Calculated properties

Within SCAN+rVV10, Mg2Cd5Te7 (space group R3m) is found to have an electron effective mass of 0.10 electron masses.

Within SevenNet-l3i5 (machine-learned potential), the tantalum tungsten niobium phosphide Ta₂WNbP₄ (space group P-6m2) is found to have a lowest optical phonon at the zone centre (negative if imaginary) of 90.37 cm⁻¹.

Within r²SCAN+D3(BJ), Lu₂S₂BrI (space group Pmm2) is found to have a hole mass (harmonic mean over directions) of 0.531 m_e.

B2AsN (space group P-4m2) (+1% biaxial strain in the (001) plane) was studied in PBEsol, where its energy relative to the unstrained cell equals 2.275 meV/atom and its mean in-plane stress, positive in tension equals 4.274 GPa.

the tungsten molybdenum silicide WMo₂Si₆ (space group C222) was studied in PBEsol, where its bulk modulus equals 226 GPa.

the Ta-V-Ni compound Ta₂V₃Ni (space group R-3m) was studied in PET-OMat-S (machine-learned potential), where its lowest optical phonon at the zone centre (negative if imaginary) equals 127.6 cm⁻¹.

Within PET-MAD-S 1.6 (machine-learned potential), SnGe₆C (space group Pm) is found to have a highest zone-centre vibration of the computed cell of 604.8 cm⁻¹.

the cesium magnesium silver telluride CsMgAgTe₂ (space group I-4m2) was studied in PBEsol, where its bulk modulus equals 23 GPa.

Ta3Ru (space group Pm-3n) was studied in PET-OMAD-S (machine-learned potential), where its shear modulus (Hill average) equals 102.1 GPa, its Young's modulus (Hill average) equals 265.6 GPa, its elastic constant C11 equals 409.7 GPa, its elastic constant C12 equals 127.3 GPa, its elastic constant C44 equals 82.06 GPa and its Poisson's ratio (Hill average) equals 0.300.

the rhodium palladium nickel germanide RhPdNi₂Ge₂ (space group P4mm) was studied in r2SCAN, where its density of states within about 0.4 eV of the Fermi level equals 0.408 states/eV per atom.

LiTiNO (space group P-6m2) was studied in HSE06, where its calculated band gap equals 1.68 eV.

the yttrium nickel zinc silicide YNiZnSi₂ (space group I-4m2) was studied in optB86b-vdW, where its density of states within about 0.2 eV of the Fermi level equals 0.232 states/eV per atom.